Calculated properties

compound & space group & case & theory & result \\
\hline
I2 Se2 Zr1 & C2/m & isolated sheet, 2-layer & PET-MAD-S 1.6+D3(BJ) (machine-learned potential) & cleavage energy 0.26 J/m^2 \\
Ba1 Sr2 Zn1 & C2/m & In atom occupying a Zn lattice site, substituted fraction x = 1/8 & PBEsol & substitutional energy -0.64 eV \\